Simulation summary

HISS predicts that the (10-10) Ca2MgS3 surface [No. 164] (10.1-Å-thick slab) has a calculated minimum direct band gap of 3.281 eV.
PET-OMat-S (machine-learned potential) predicts that Na3Sr3Sb2Bi [No. 189] has a C44 of 22.16 GPa, a Voigt-Reuss-Hill Poisson ratio ν_VRH of 0.243, a longitudinal sound speed in the polycrystalline material of 3.369 km/s, a polycrystalline shear wave velocity of 1.962 km/s and a Debye temperature (elastic) of 202.1 K.
DFT (PBEsol) predicts that the (100) Pt7ZnSi2 surface [No. 139] (7.9-Å-thick slab) has an E_vac − EF of 5.2 eV.
optB88-vdW gives a neutral vacancy on the magnesium sublattice in BaCaMgZn [No. 216] (supercell of 32 atoms) an average DOS within approximately ±0.4 eV of the Fermi level of 0.855 states/eV per atom.
DFT (PBEsol) gives the (11-20) YGaN2 surface [No. 156] (3.5-Å-thick slab) an electron affinity (EA) of 2.0 eV.
r2SCAN meta-GGA gives selenium incorporated on the chlorine sublattice in Rb2LiLuCl6 [No. 225] (8.33% Se substitution) a lattice parameter a of 10.31 angstrom, an avg. dopant–NN distance (2 neighbors) of 2.667 angstrom and a relative change in volume per atom of 1.835 %.
PET-OMat-S (machine-learned potential) predicts that HfPtZn [No. 11] has a V/N of 17 A^3/atom.
r2SCAN meta-GGA predicts that gallium incorporated on the silicon sublattice in ZrNi2Si2 [No. 139] (10% Ga substitution) has a lattice parameter a of 3.761 angstrom, a lattice constant c of 9.670 angstrom, an avg. dopant–NN distance (5 neighbors) of 2.338 angstrom and a relative change in volume per atom of 0.880 %.
HSE06 hybrid DFT predicts that indium incorporated on the germanium sublattice in HfPdGe [No. 186] (substituted fraction x = 1/12) has an average DOS within approximately ±0.4 eV of the Fermi level of 0.113 states/eV per atom.
DFT (PBEsol) gives chlorine incorporated on the sulfur sublattice (site 1 of 3) in Cs2Ag2ZrS3Se [No. 1] (substituted fraction x = 1/12) a net spin magnetic moment per cell of 1 Bohr magnetons and a largest on-site spin moment of 0.226 Bohr magnetons.
HSE06 hybrid DFT predicts that a neutral V vacancy in Ti2V2C3N [R-3m] (32-atom cell) has an average DOS within approximately ±0.4 eV of the Fermi level of 0.227 states/eV per atom.
optB88-vdW predicts that the (100) surface of CdHg2S3 [I-4m2] (6.2 Å film) (remark: doubtful: it includes the strain energy of another functional's geometry) has a surface formation energy of 0.5 J/m².
DFT (PBEsol) predicts that the (11-20) Cd4ZnS5 surface [No. 160] (4.0-Å-thick slab) has an E_vac − E_VBM of 6.0 eV.
SOGGA11 predicts that arsenic incorporated on the sulfur sublattice in AgCu2GaS4 [No. 121] (substituted fraction x = 1/16) has an average DOS within approximately ±0.4 eV of the Fermi level of 0.597 states/eV per atom.
DFT (PBEsol) gives the (11-20) Ca5ZnPb3 surface [No. 193] (9.4-Å-thick slab) a surface formation energy of 0.8 J/m².
PBEsol+D3 gives the (001) antiperovskite Sr3GeO surface [No. 62] (14.1-Å-thick slab) (remark: doubtful: it includes the strain energy of another functional's geometry) a surface formation energy of 1.0 J/m².